The neutral point defect In_Rh in BInNiRh2 in #123 (30 atoms/cell) was studied in GGA-PBEsol, where its density of states within about 0.4 eV of the Fermi level equals 0.432 states/eV per atom. The point defect Ni_Pt (10-fold site) in CaGa6Pt4 in #187 (sublattice concentration 1/12) was studied in HSE, where its density of states within about 0.4 eV of the Fermi level equals 0.305 states/eV per atom. Within GGA-PBEsol, the point defect Al_B in B2La2N2NiRh in #115 (25% Al doping) is found to have a density of states within about 0.4 eV of the Fermi level of 0.337 states/eV per atom. Within r²SCAN+SOC, a neutral Nb-on-Rh antisite in NbRhSi in Pnma (24-atom cell) is found to have a density of states within about 0.4 eV of the Fermi level of 0.476 states/eV per atom. The neutral point defect V_K in CoH6K2Mg in #147 (30 atoms/cell) was studied in HSE, where its density of states within about 0.4 eV of the Fermi level equals 0.189 states/eV per atom. Y substituting for Ba in BaMg2AuAg in I4mm (1 in 5) was studied in GGA-PBEsol, where its density of states within about 0.4 eV of the Fermi level equals 0.538 states/eV per atom. IrNb2Rh in #123 was studied in r²SCAN, where its density of states within about 0.4 eV of the Fermi level equals 0.796 states/eV per atom. The point defect Li_Ag in AgCu7 in #69 (sublattice concentration 1/4) was studied in LDA, where its density of states within about 0.4 eV of the Fermi level equals 0.290 states/eV per atom. Within GAM, a neutral Y vacancy (next to 4 Pd and 4 Zn) in Y3Pd2Zn in P-3m1 (36-atom cell) is found to have a density of states within about 0.4 eV of the Fermi level of 0.810 states/eV per atom. Cu2InRh in #123 was studied in LDA, where its density of states within about 0.4 eV of the Fermi level equals 0.291 states/eV per atom. Within MS1, In2Pd9Sb in #123 is found to have a density of states within about 0.4 eV of the Fermi level of 0.604 states/eV per atom. The neutral point defect V_Au (site 4 of 4) in Al3Au8La3 in #2 (28 atoms/cell) was studied in SOGGA, where its density of states within about 0.4 eV of the Fermi level equals 0.550 states/eV per atom. Within rev-vdW-DF2, the neutral point defect V_As in As2Cu2Y in #164 (30 atoms/cell) is found to have a density of states within about 0.4 eV of the Fermi level of 0.354 states/eV per atom. The point defect Sb_Se (site 3 of 4) in RuSe8Ta3 in #8 (sublattice concentration 1/16) was studied in HSE (remark: doubtful: the cells may differ in a second way, such as a distortion that only some of them made, so their differences needn't come from the stated change), where its density of states within about 0.4 eV of the Fermi level equals 0.271 states/eV per atom. Mo3Se8Ta in #25 was studied in r²SCAN+rVV10, where its density of states within about 0.4 eV of the Fermi level equals 0.296 states/eV per atom. InTe in #225 was studied in MN12-SX, where its density of states within about 0.4 eV of the Fermi level equals 0.433 states/eV per atom. Within HSE, Au substituting for Zn (site 3 of 3) in Sr4PdZn3 in Pmm2 (1 in 12) is found to have a density of states within about 0.4 eV of the Fermi level of 0.572 states/eV per atom. As substituting for Se (site 3 of 4) in TiMo3Se8 in Pmm2 (1 in 16) was studied in r²SCAN, where its density of states within about 0.4 eV of the Fermi level equals 0.467 states/eV per atom. Within GGA-PBEsol, a neutral Zn vacancy in Mg3ZnGa4 in P-1 (32-atom cell) is found to have a density of states within about 0.4 eV of the Fermi level of 0.371 states/eV per atom. MnMoV6 in #65 was studied in r²SCAN, where its density of states within about 0.4 eV of the Fermi level equals 1.116 states/eV per atom. CaCuO2 in P4/mmm was studied in MS2, where its density of states within about 0.4 eV of the Fermi level equals 0.171 states/eV per atom. MoNi5Pt6 in #65 was studied in GGA-PBEsol, where its density of states within about 0.4 eV of the Fermi level equals 1.233 states/eV per atom, its spin polarisation near the Fermi level equals -21.55 % and its largest spin moment on one atom equals 0.508 μB. A neutral Mo vacancy (next to 8 Mo) in TaMo2 in P-3m1 (36-atom cell) was studied in GGA-PBEsol, where its density of states within about 0.4 eV of the Fermi level equals 0.665 states/eV per atom. Within r²SCAN, the neutral point defect B_i in PtScZn in #63 (36 atoms/cell) is found to have a density of states within about 0.4 eV of the Fermi level of 0.465 states/eV per atom. C15 Mo2Zr in #227 was studied in HSE, where its density of states within about 0.4 eV of the Fermi level equals 0.403 states/eV per atom. Within r²SCAN+rVV10, Al2Cu2IrPdTi2 in #115 is found to have a density of states within about 0.4 eV of the Fermi level of 0.510 states/eV per atom. Mo7Nb in #166 was studied in LDA, where its density of states within about 0.4 eV of the Fermi level equals 0.571 states/eV per atom. Within GGA-PBEsol, the point defect Sb_Si in MnNb2Si2 in #127 (sublattice concentration 1/12) (remark: not the ground state) is found to have a density of states within about 0.4 eV of the Fermi level of 0.613 states/eV per atom, a spin polarisation near the Fermi level of -8.82 %, a net spin moment of the cell of 13.03 μB and a largest spin moment on one atom of 2.294 μB. The point defect Cu_Pd in CoHfInPd in #216 (sublattice concentration 1/8) was studied in r²SCAN, where its density of states within about 0.4 eV of the Fermi level equals 0.349 states/eV per atom, its net spin moment of the cell equals 13.44 μB and its largest spin moment on one atom equals 1.670 μB. Within HISS, the neutral point defect Ir_Sc (next to 1 Cu, 4 Ir, 3 Mg and 6 Sc) in CuIr2MgSc4 in #166 (32 atoms/cell) is found to have a density of states within about 0.4 eV of the Fermi level of 0.464 states/eV per atom. NiRuScSi2 in #119 was studied in HSE, where its density of states within about 0.4 eV of the Fermi level equals 0.310 states/eV per atom. Within HISS, the point defect Ni_Fe in FePt2Sn4 in #2 (sublattice concentration 1/4) is found to have a density of states within about 0.4 eV of the Fermi level of 0.248 states/eV per atom, a spin polarisation near the Fermi level of 1.46 %, a net spin moment of the cell of 2.669 μB and a largest spin moment on one atom of 3.148 μB.